Calculated properties

r²SCAN+rVV10//rev-vdW-DF2 predicts that CO-covered Ru(10-15) (1.35 nm² cell) has an E_ads per adsorbate at 0.7 nm⁻² (average, negative = bound) of -2.40 eV, an E_ads per adsorbate at 3.0 nm⁻² (average, negative = bound) of -2.24 eV, an E_ads per adsorbate at 5.9 nm⁻² (average, negative = bound) of -2.20 eV, an E_ads per adsorbate at 8.9 nm⁻² (average, negative = bound) of -2.15 eV, an E_ads per adsorbate at 11.8 nm⁻² (average, negative = bound) of -2.01 eV and an E_ads per adsorbate at 14.8 nm⁻² (average, negative = bound) of -1.75 eV.